Q: What does DFT-PBEsol give for Sc3Co (P6_3/mmc)?
A: The atomic volume is 18.5 Å3/atom.

Q: What does r²SCAN+rVV10 give for TaPd2Ni (P4/mmm) (-3.6% (001) biaxial strain)?
A: The atomic volume is 13.7 Å3/atom.